Simulation summary

gas-phase dissociation AlCl2(SMe) → AlCl(SMe) + Cl by r²SCAN-D4//ωB97X-D3(BJ) (remark: not checked against measurements) -> bond dissociation energy at 0 K 4.92 eV
TiH2F2 → TiHF2 + H (gas phase) by PBE0-D3(BJ)//ωB97X-D3(BJ) (remark: not checked against measurements) -> bond dissociation energy at 0 K 2.27 eV
SiBrI2 → SiI2 + Br (gas phase) by ωB97M-V//ωB97X-D3(BJ) (remark: not checked against measurements) -> bond dissociation energy at 0 K 2.12 eV
Rh(CO)(PH3) → Rh(PH3) + CO (gas phase) by B2GP-PLYP-D3(BJ)//ωB97X-D3(BJ) (remark: not checked against measurements) -> bond dissociation energy at 0 K 1.87 eV